| formula | space group | system | functional | remark | result |
|---|---|---|---|---|---|
| antifluorite lithium telluride | - | (111) face, 11.3-Å-thick slab | HSE06@PBE | - | calculated smallest valence-to-conduction band gap at the same k-point 3.762 eV |
| orthorhombic MoN₂Nb | Pmm2, no. 25 | C_N defect (next to 2 Mo and 4 Nb), dopant: C, 25% | PBEsol | - | DOS near E_F (about ±0.4 eV) 0.250 states/eV per atom |
| ScInSi2O7 | C2 | Sb substituting for Si, 1 in 6 | LDA | - | cell spin magnetic moment 0.925 Bohr magnetons; maximum site-projected spin moment 0.193 Bohr magnetons |
| In2SeS | P3m1 | sheet, 1 layer | PET-MAD-S 1.6+D3(BJ) (machine-learned potential) | - | cleavage energy E_cl 0.30 J/m^2 |
| rhombohedral Ge₂Si₅Sn | R3m, no. 160 | neutral Siᵢ defect, 32-atom supercell, referenced to the pure elements | LDA | doubtful: it includes the strain energy of another functional's geometry | defect formation enthalpy ΔH_f 2.62 eV |
| monoclinic Se₄TaW | C2/m, no. 12 | - | PBE+D3(BJ) | - | atomic volume 20.5 A^3/atom |
| tetragonal NbRu₆Ta | P4/mmm, no. 123 | neutral V_Ru defect (next to 4 Nb and 8 Ru), 32-atom supercell, referenced to the pure elements | PBEsol | - | defect formation enthalpy ΔH_f 2.57 eV |
| orthorhombic AlGa₂P₂Sb | Imm2, no. 44 | neutral V_Ga defect (next to 4 P), 30-atom supercell at -2.25% (001) epitaxial strain ({001} in tetragonal indexing), pure-element chemical potentials | r²SCAN+SOC | doubtful: it includes the strain energy of another functional's geometry | defect formation enthalpy ΔH_f 3.58 eV |
| As2Se3 | - | sheet | PBEsol | - | directional harmonic mean hole mass ⟨1/m_h*⟩⁻¹ 0.371 m₀ |
| monoclinic AlInLi₂O₁₆W₄ | C2, no. 5 | - | PBE | - | electron effective mass m* 2.47 m₀ |
| Ge₂O₃Se₅Sn₂ | - | two-dimensional structure | r²SCAN | doubtful: it includes the strain energy of another functional's geometry | enthalpy of mixing from the two-dimensional end members SnGeO₄ and SnGeSe₄ of the same structure type 209.6 meV per atom |
| hexagonal C₂MoSi | P6₃mc, no. 186 | (11-20) face, 4.7-Å-thick slab | optB88-vdW | - | vacuum work function 4.82 eV |
| Nb5CN4 | I4/m | - | PBEsol | - | atomic volume 10.6 A^3/atom |
| Si5C3 | Cm | (010) surface, 8.0 Å film | vdW-DF-C09 | doubtful: the cells may differ in a second way, such as a distortion that only some of them made, so their differences needn't come from the stated change | DOS near E_F (about ±0.2 eV) 0.087 states/eV per atom |
| trigonal AlBaHSi | P3m1, no. 156 | (11-20) face, 8.6-Å-thick slab | PBEsol | - | IP 3.75 eV |
| trigonal Cu₂GaInO₄ | P-3m1, no. 164 | - | PBEsol | - | electron effective mass m* 0.47 m₀ |
| orthorhombic Br₂F₂LiSb | Pmn2₁, no. 31 | - | rSCAN | doubtful: it includes the strain energy of another functional's geometry | formation energy -1.85 eV/atom |
| radium (Ra) | - | (110)-oriented film, about 11 Å thick, with hafnium in place of the outermost radium | r²SCAN | - | DOS near E_F (about ±0.2 eV) 1.895 states/eV per atom |
| C49 hafnium disilicide | Cmcm, no. 63 | - | PW91 | - | DOS near E_F (about ±0.2 eV) 0.243 states/eV per atom |
| hexagonal germanium dioxide | - | (0001) face, 5.6-Å-thick slab | LDA | - | surface energy per unit area 1.98 J/m^2 |
| monoclinic BiSbTe₃ | C2/m, no. 12 | two-dimensional structure, 1-layer-thick film | PBE+D3(BJ) | - | IP 5.11 eV |
| rhombohedral CoGe₂NiSi₂ | R3m, no. 160 | (11-20) face, 5.8-Å-thick slab | r²SCAN | - | DOS near E_F (about ±0.2 eV) 0.608 states/eV per atom |
| cubic tantalum carbide | - | neutral V_Ta defect, in the tantalum-rich limit, using a cell of 32 atoms | r²SCAN | doubtful | defect formation enthalpy ΔH_f 4.02 eV |
| NiAs-type PtSn | P63/mmc | (11-20) surface, 4.1 Å film | PBEsol | - | vacuum work function 4.70 eV |